Calculated properties

When the vapor-phase ligand redistribution IrCl(CO)3 + Al(N(CH3)2)3 → Ir(N(CH3)2)(CO)3 + Al(N(CH3)2)2Cl is calculated with collision-limit rate theory on ωB97M-V//ωB97X-D3(BJ) (remark: not checked against measurements; no saddle was found, and the real rate may be far lower; the pair may be trapped as a complex), the upper bound on log10(reaction probability per collision) at 100 °C (high-pressure limit) is -2.3, the upper bound on log10(reaction probability per collision) at 200 °C (high-pressure limit) is -1.7, the upper bound on log10(reaction probability per collision) at 300 °C (high-pressure limit) is -1.4 and the upper bound on log10(reaction probability per collision) at 400 °C (high-pressure limit) is -1.1.

We ran HISS on an aluminum dopant on a silicon site adjacent to a silicon-on-carbon antisite in 4H-SiC (on the quasi-cubic site of C and the quasi-cubic site of Si, net spin 1 μB at charge 0 and 0 μB at charge -1) (remark: the pair isn't bound at some charges; such barriers missed their lab check, and real ones can be far lower) and found that its classical activation energy for electron capture at charge 0, from the CC diagram is 1.09 eV, its Marcus-theory energy barrier to electron capture, initial charge 0 is 1.16 eV and its hole capture barrier from Marcus theory (initial charge state -1) is 0.81 eV.

We ran DFT-r2SCAN on an O atom (bonded to 2 In and 1 Zn; 3.37 Å from the defect) at an O vacancy holding one H (charge +1; as H on metal; the missing O was bonded to 2 In and 2 Zn; nearest metals Zn at 1.7 Å, In at 2.2 Å, In at 2.5 Å, Zn at 2.7 Å and Ga at 3.2 Å) in a-In–Ga–Zn–O with cation ratio In:Ga:Zn = 1:1:2 (remark: not checked against measurements; a learned potential made the glass; without the cell's charged background, about 0.2 eV higher per unit of positive charge; with the core hole its sign may differ) and found that its O 1s BE shift (initial state only) vs. mean O BE of the defect-free film is -0.73 eV and its initial-state contribution to the O 1s binding energy shift, referenced to the same atom with no defect present is 0.21 eV.

When the band of the O-H stretch of weakly hydrogen-bonded OH bonded to Si (the lower in wavenumber of 2 such; one mode per cell) at the reacting site before the step O-H* + Si(nPr)Cl3 → O-Si(nPr)Cl2* + HCl on (101)-oriented alpha-cristobalite SiO2 with 4.9 Q3 Si-OH surface sites per nm² (supercell cross-section 1.6 nm²) is calculated with DFT-PBEsol (remark: such values missed their lab check in r2SCAN+rVV10), the harmonic vibrational frequency is 3493 1/cm.

We ran binary-encounter-Bethe (BEB) theory on G0W0 levels//ωB97X-D3(BJ) on gaseous ZrF4(OMe2) (name: (dimethyl ether)tetrafluorozirconium) (remark: not checked against measurements) and found that its Maxwell-averaged electron ionisation rate coefficient ⟨σv⟩ at Te = 2 eV is 7.6e-17 m³/s, its Maxwell-averaged electron ionisation rate coefficient ⟨σv⟩ at Te = 3 eV is 1.1e-15 m³/s, its Maxwell-averaged electron ionisation rate coefficient ⟨σv⟩ at Te = 5 eV is 1.1e-14 m³/s and its Maxwell-averaged electron ionisation rate coefficient ⟨σv⟩ at Te = 10 eV is 7.6e-14 m³/s.

We ran rev-vdW-DF2 on substitutional Pd at the Nb site 1.2 Å below the Si-terminated NbSi2(10-12) surface and found that its height of Pd relative to the top atomic plane of the clean surface is -1.41 Å, its Pd displacement from the ideal lattice site is 0.26 Å, its nearest-neighbor Pd–Si distance is 2.48 Å, its nearest-neighbor Pd–Nb distance is 3.03 Å, its Bader effective charge of Pd is -0.68 e and its Δr_max (host atoms) is 0.50 Å.

We ran PBEsol on HSE06 geometries on a germanium dopant on an aluminum site adjacent to hydrogen at an interstitial site in AlN (charge -1, spin 1/2, about Cs symmetry, nucleus: Ge with 1 H at 1.66 Å and 3 N at 2.01 to 2.10 Å, part of the defect and with the most spin) (remark: this charge is never the stable one) and found that its ⁷³Ge quadrupolar coupling constant is 28.1 MHz and its Voronoi atomic spin population ρ is 0.262 electrons.

We ran r2SCAN+rVV10 on a shorted capacitor of wurtzite Al0.67Sc0.33N (0001) between Mo(110) electrodes (8 cation planes thick, ordered alloy with zigzag chains of the rarer cation, bcc Mo strained to fit the film, abrupt single-domain model, with Sc in place of all the outermost cations at its top interface, polarized away from the top interface, planes counted from the interface that the polarization points away from) (remark: not checked against measurements) and found that its local cation–anion polar displacement normal to the interface at cation plane 1 is 0.87 Å, its local cation–anion polar displacement normal to the interface at cation plane 2 is 0.65 Å, its local cation–anion polar displacement normal to the interface at cation plane 3 is 0.56 Å, its local cation–anion polar displacement normal to the interface at cation plane 4 is 0.56 Å, its local cation–anion polar displacement normal to the interface at cation plane 5 is 0.56 Å and its local cation–anion polar displacement normal to the interface at cation plane 6 is 0.56 Å.

We ran DFT-HSE06 on interstitial H near the interface of Si3N4 on Si(111) (0.9 Å into the amorphous Si3N4 from interface 1, bonded to 1 N at charge +1, bonded to 1 N at charge -1) (remark: one site in one model; a metastable level; the H stays a proton, with its electrons on the stack's own atoms; this method missed its lab check; includes rebonding) and found that its mass-weighted atomic displacement on charge capture or emission, ΔQ (0/-1) is 10.0 amu^½ Å.

We ran DFT-PBEsol on a single Cr adatom on Ru(0001) (remark: the same calculation in r2SCAN+rVV10 missed its lab check on barriers; the saddle is unconfirmed; functionals disagree on its spin) and found that its surface migration energy by the hopping mechanism, easiest direction is 0.440 eV.

When an ordinary bond between two As atoms in the near-interface region of Al2O3 on (001)-oriented, As-terminated In0.5Ga0.5As (1.2 Å into the In0.5Ga0.5As from interface 1, the upper As-terminated (001) face of In0.5Ga0.5As against Al2O3, total charge 0, reaction: among the atoms of As-As + HCl, a step that breaks As-As and As-H and forms As-As and As-H) is calculated with r2SCAN+rVV10 (remark: one path at one site in one model; not checked against measurements), the energy change from the isolated neutral site and gaseous HCl to the initial state is -1.14 eV and the EFS relative to neutral site + HCl(g) is -1.91 eV.

When a cadmium dopant on a gallium site in β-Ga2O3 [C2/m] (charge 0, spin 1/2, on the Ga site with 6 O at a mean 2.00 Å, about C1 symmetry, nucleus: O with 2 Ga at 1.80 to 1.81 Å and 1 Cd at 2.11 Å, 3.19 Å from the atom with the most spin) is calculated with PBEsol on HSE06 geometries, the ¹⁷O Fermi contact term is -4.74 MHz, the anisotropic ¹⁷O hyperfine coupling constant b (A∥ = a + 2b) is -5.61 MHz, the ¹⁷O nuclear quadrupole coupling e²Qq/h is 6.49 MHz and the Voronoi atomic spin population ρ is 0.033 electrons.

We ran PBEsol ΔSCF on HSE06 geometries on a Ga atom (bonded to 1 H at 1.54 Å and 3 N at 1.97 to 2.01 Å; bonded to the added H; 0.7 Å into the GaN from the interface) at an N vacancy with added 2 H (charge 0; spin moment 1 μB; 0.3 Å into the amorphous SiO2 from the interface) in a stack of GaN(1-100)–SiO2 interface structure (remark: atoms' shifts narrowly missed their lab check; one small model of the interface; atoms move off their sites; a lower structure may be missing) and found that its Ga 2p initial-state shift with respect to the average binding energy in the interior of the GaN without the defect is -0.30 eV and its ΔEB(Ga 2p), final-state component, referred to the average line inside the GaN in the defect-free structure is 0.13 eV.

We ran HSE06 on r2SCAN geometries on interstitial zinc at the 90° Shockley partial with an antimony core in GaSb [F-43m] (Burgers vector 1/6⟨112⟩, line along ⟨110⟩, glide plane (111), core structure: glide set, with the double-period reconstruction, one defect per 17.3 Å of line) (remark: the same calculation in r2SCAN missed its lab check in Si; the core shifts or is rebuilt, so it depends on the defects' spacing; an electronic state is unsure) and found that its binding energy to the dislocation in charge state 0 (positive = attractive) is 0.65 eV.

We ran ωB97X-D3(BJ) on gaseous Mg(OiPr)2⁻ (doublet, anion of: diisopropoxomagnesium) and found that its Hirshfeld partial charge on magnesium is 0.09 e, its Hirshfeld charge on each isopropoxo ligand is -0.55 e, its spin population (Hirshfeld) of the magnesium atom is 0.92 and its Hirshfeld spin population on each isopropoxo ligand is 0.04.

When an unsupported (0001) nanosheet of 7 cation layers taken from the wurtzite polymorph of AlN (P6_3mc) (2×2 cell, 3 pairs of OH⁻ (+ face) and H⁺ (− face), 1 Al → Y per 33 Å² cell, dopants mid-film in the middle layers) is calculated with one-shot HSE06 on r2SCAN+rVV10 orbitals and geometries (remark: not checked against measurements), the solution energy (taking up rock-salt YN and giving off wurtzite AlN) is 2.606 eV per Y.

We ran PW6B95-D3(BJ)//ωB97X-D3(BJ) on the product complex of the gas-phase ligand exchange Al(C2H5)2(CH3) + Al(CH3)3 → Al(C2H5)(CH3)2 + Al(C2H5)(CH3)2 (spin-zero state) (remark: not checked against measurements) and found that its enthalpy relative to the separated reactants at 298 K is -94.8 kJ mol⁻¹.

We ran RPBE//rev-vdW-DF2 on the reaction Al(C2H5)3* → Al(C2H5)2* + C2H5* on Al-terminated γ-TiAl(110) precovered with 6.6 C2H5 per nm² (1.37 nm² cell) (remark: the barrier may be too high, as the path starts above the reactants' lowest state; the saddle has no imaginary mode on a rigid slab; the surface itself rearranges; the layer rearranges into a higher form than its reference, and a lower one may exist; may include a further rebuilding of the surface) and found that its ETS relative to the gas-phase reactant is 5.55 eV.

We ran r2SCAN+rVV10 with HSE06 band edges on Zn on Bi's site in BiSbTe3 [P2/m] (an ordered alloy, in the growth that favours it most, with chemical potentials relative to the elements of -1.07 eV for Zn and -0.67 eV for Bi) (remark: an unsure finite-size correction; not checked against measurements) and found that its defect formation energy of the +1 charge state for EF at the valence band edge is 1.29 eV, its defect formation energy of the -1 charge state for EF at the valence band edge is 0.68 eV and its defect formation energy E^f for a mid-gap Fermi level is 0.38 eV.

When a Cl atom (bonded to Si of the surface; one of 2 alike) of reacted NbCl5 (split into Cl3Nb (on Co and Si) and 2 × Cl (on Si)) on clean CoSi2(111) with the surface stacking sequence Si/Co/Si (adsorbed at an areal density of 0.91/nm²) is calculated with r2SCAN ΔSCF on r2SCAN+rVV10 geometries (remark: not checked against measurements; other products may be lower), the ΔEB(Cl 2p3/2) + Φ(adsorbate-free surface), relative to the average over 5 Cl bonded to Nb in gaseous NbCl5 is -2.31 eV, the initial-state part of the Cl 2p3/2 shift (relative to Cl bonded to Nb in gaseous NbCl5, a mean over 5 such atoms, after adding the adsorbate-free surface's work function) is -0.27 eV and the final-state (screening) part of the Cl 2p3/2 shift (relative to Cl bonded to Nb in gaseous NbCl5, a mean over 5 such atoms, after adding the adsorbate-free surface's work function) is -2.04 eV.

We ran LAK on r2SCAN geometries on an O atom (bonded to 1 In and 2 Ga; 3.39 Å from the defect) at an O vacancy holding two H (charge 0; as two H on metals; the missing O was bonded to 1 In and 2 Ga; nearest metals Ga at 2.0 Å, Ga at 2.2 Å, In at 2.3 Å, Ga at 2.8 Å and Ga at 3.5 Å) in amorphous In-Ga oxide (In:Ga = 1:2) (remark: such values missed their lab check; a learned potential made the glass) and found that its C_Q(¹⁷O) is 4.43 MHz.

When a Cr adatom on Cu(110) is calculated with transition-state theory on r2SCAN+rVV10 (remark: this method missed its lab check on barriers; only a scale, as the barrier is under 3 kT), the k_hop per path along the easiest direction (T = 400 °C) is 1.2e+11 s⁻¹.

When a C atom (bonded to 3 H and C; one of 2 alike) of intact adsorbed Hf(MeCp)2Me(OMe) on a-Al2O3 (7.2 OH/nm²) (adsorbed at an areal density of 0.45/nm²) is calculated with PBEsol ΔSCF on r2SCAN+rVV10 geometries (remark: its lab check passed, but had no case like this; one small patch, and a learned potential made the glass; the surface is metastable, as it has a lower form; a bond of the surface opens), the C 1s binding energy (referenced to the vacuum level of the adsorbate-free surface, calibrated to one measured line) is 289.97 eV.

When an O atom (of a hydroxyl; neighbours Ga at 1.86 Å (which has 4 O), Ga at 1.89 Å (4 O); H at 1.001 Å; 1.0 Å from the defect) at an O vacancy holding two H (charge +2; as one H on metal and a hydroxyl; the missing O was bonded to 3 Ga; nearest metals Ga at 1.6 Å, Ga at 2.6 Å, Ga at 3.0 Å, Ga at 3.3 Å and Ga at 3.3 Å) in amorphous ternary oxide containing gallium and zinc in a mole ratio of 5 to 1 is calculated with HSE06 ΔSCF on r2SCAN geometries (remark: a learned potential made the glass; without the cell's charged background, about 0.2 eV higher per unit of positive charge), the EB(O 1s) − ⟨EB(O 1s, defect-free film)⟩ is 1.69 eV.

We ran r2SCAN+rVV10 on AlMe2(OiPr) adsorbed on fluorinated anatase TiO2(101), with 5.2 terminal F and 5.2 bridging F per nm² (coverage 0.86 per nm², intact) and found that its shortest adsorbate–surface O–Ti distance is 1.96 Å, its shortest adsorbate–surface Al–F distance is 1.81 Å, its largest change in Al-O bond length on adsorption is 0.176 Å, its largest change in C-O bond length on adsorption is 0.054 Å and its largest change in C-H bond length on adsorption is -0.011 Å.

We ran HISS on a Ga dangling bond (backed by three N) with added Cl near the interface of SiO2 on the polar faces of Al0.25Ga0.75N (0.5 Å into the Al0.25Ga0.75N from interface 1, the metal face, (0001), of Al0.25Ga0.75N against SiO2) (remark: one site in one model; shallow levels aren't counted; a lower structure may be missing; the passivant also bonds to other atoms) and found that its stable charge state q for EF anywhere in the Al0.25Ga0.75N band gap is 0.00 e.

When a single Sb adatom at a densely packed step edge of Au(100) is calculated with transition-state theory on PBEsol with r2SCAN+rVV10's prefactor (remark: the same calculation in r2SCAN+rVV10 missed its lab check on barriers), the rate constant k(25 °C) per path for descent of the step by hopping is 9.8e-09 s⁻¹, the rate constant k(100 °C) per path for descent of the step by hopping is 0.00012 s⁻¹, the rate constant k(250 °C) per path for descent of the step by hopping is 5.6 s⁻¹ and the rate constant k(400 °C) per path for descent of the step by hopping is 2200 s⁻¹.

We ran DFT-HSE06 on Be on C's site next to interstitial C in C [Fd-3m] (charge -1, spin 1/2, about C1 symmetry, nucleus: C with 4 C at 1.45 to 1.58 Å, 2.15 Å from the atom with the most spin) (remark: this charge is never the stable one) and found that its carbon-13 contact hyperfine coupling is 75.6 MHz, its b(¹³C) (where A∥ = a + 2b) is 5.47 MHz, its Voronoi atomic spin population ρ is 0.044 electrons, its s-projected spin magnetization within the atom's PAW sphere is 0.010 electrons and its l = 1 component of the spin population in the atom's PAW sphere is 0.025 electrons.

We ran DD-PBE0 on HSE06 geometries on an osmium dopant on a gallium site in InGaZnO4 [P2/m] (Ga and Zn ordered in rows, charge 0, spin 3/2, about Cs symmetry, nucleus: Zn with 4 O at 1.96 to 2.01 Å, 3.54 Å from the atom with the most spin, mean of 2 alike) (remark: the sign means little, as η is near 1) and found that its ⁶⁷Zn electric quadrupole coupling e²qQ/h is 6.47 MHz.

When aqueous [CuF3(H2O)3] (octahedral, triplet) is calculated with B3LYP-D4/C-PCM with 12 explicit outer waters, the Cu–F bond length (avg.) is 1.907 Å, the average copper–water bond length is 2.027 Å, the number of H-bonds donated to outer-shell waters is 5 and the number of hydrogen bonds accepted from outer-sphere water molecules is 4.

We ran DFT-r2SCAN on an extra Ru atom in amorphous MgAl2O4 (charge -1, Fermi level at mid-gap, mean over cells' lowest sites) (remark: not checked against measurements; a learned potential made the glass) and found that its solution energy relative to bulk Ru is 5.85 eV and its solution energy relative to an isolated Ru atom is -0.42 eV.

When gaseous Rh(CH3CH(CH3)O)F5 is calculated with ωB97X-D3(BJ) (remark: spin-contaminated; a ground state's spin is unsure; a species has a lower, rearranged form), the molecular dipole moment is 7.64 D.